compound & symmetry & system & theory & ballistic conductance per area (across the (001) plane) [×10¹⁵ S/m²] & ballistic conductance per area (across the (100) plane) [×10¹⁵ S/m²] & ballistic conductance per area (across the (010) plane) [×10¹⁵ S/m²] & ballistic conductance per area (across the (110) plane) [×10¹⁵ S/m²] & ballistic conductance per area (across the (101) plane) [×10¹⁵ S/m²] & ballistic conductance per area (across the (011) plane) [×10¹⁵ S/m²] \\
\hline
YPd2Ga & Pnma & r2SCAN structure, axes c < b < a & LAK & 0.367 & 0.376 & 0.568 & 0.498 & 0.374 & 0.463 \\